[PBEsol ΔSCF on r²SCAN geometries] GaN (gallium nitride), Sc-S pair (Sc(Ga)–S(N)), charge +1, atom: Sc with 4 N at 2.03 to 2.44 Å and 1 S at 2.48 Å, part of the defect (remark: such values missed their lab check, which had only other elements): Sc 2p BE shift referenced to the scandium-on-gallium defect with charge 0 = 0.34 eV